Simulation summary

Task: estimate the DFT-HSE06 result for a 2D slab of rhombohedral Sc2Se2Te (R3m, no. 160) (3 layers) (remark: doubtful).
Answer: electron affinity 4.93 eV